Computed values

VNb2N3 [Cm], lattice fixed to that of TaNb2N3; HSE06 hybrid DFT; calculated band gap Eg: 0.00 eV
ordered Mg0.5Zn0.5Se0.75Te0.25 [Cm]; HSE06 hybrid DFT; calculated density: 4.288 g/cm3; mean nearest-neighbour (NN) spacing: 2.539 Å; a-axis length: 15.52 Å; unit-cell parameter b: 4.199 Å; lattice parameter c: 7.297 Å; conventional unit-cell parameter β: 117.7 °
Y4Ga2O [I4/mmm]; MACE-MPA-0 (machine-learned potential); min. optical phonon freq. at Γ (imag. as negative): 70.69 cm-1
V6IrAl [Pm-3]; PBEsol+DMFT; calculated band gap Eg: 0.00 eV
MgMoRh2 [P4/mmm]; r2SCAN meta-GGA; c-axis resistivity–mean free path product: 6.937 10⁻¹⁶ Ω m²
BaSI [Immm]; DFT-LDA; hole eff. mass (directional harmonic avg.): 2.931 m₀
YAuO2 [R-3m]; r2SCAN meta-GGA; calculated band gap Eg: 3.02 eV
Pb3SeTe2 [C2/c]; HSE06 hybrid DFT; calculated minimum vertical band gap: 1.027 eV
WMoRhPt [Pmmm]; GGA-PBEsol; ΔHf: -0.25 eV per atom
ScAgSe2 [P-421m]; r2SCAN meta-GGA; ΔHf: -1.25 eV per atom
BeAg2SiS4 [I-4]; rSCAN; calculated minimum vertical band gap: 2.810 eV
Pt4Ag [I4/m]; HSE06 hybrid DFT; calculated band gap Eg: 0.00 eV
TaCu3Al2 [P4/mmm]; optPBE-vdW; volume per atom: 14.0 Å³/atom
Zr4CN [Cmmm], -1% biaxial strain in the (010) plane; GGA-PBEsol (remark: without LO-TO splitting); highest-frequency Γ mode without LO–TO splitting: 602 cm-1
CoAlGe [P4/nmm], -1% biaxial strain in the (110) plane; PET-OMat-S (machine-learned potential); volume per atom: 14.2 Å³/atom
KTl2InBr4 [P2/m], -1.6% biaxial strain in the (100) plane; GGA-PBEsol; min. optical phonon freq. at Γ (imag. as negative): 17.89 cm-1; relative permittivity εr (electronic contribution, averaged over directions): 4.944; static refractive index n(0) averaged over directions: 2.224